Simulation summary

| Compound | System | Theory | Remark | ¹⁷O C_Q [MHz] | Quadrupolar asymmetry |
|---|---|---|---|---|---|
| InGaZnO4 (amorphous, low density, 5.53 g/cm³) | O atom (bonded to 1 In, 1 Ga and 2 Zn at 1.90 to 2.18 Å), pristine, quenched model 7 | r2SCAN | such values missed their lab check; a learned potential made the glass; the sign means little, as η is near 1 | 1.83 | 0.95 |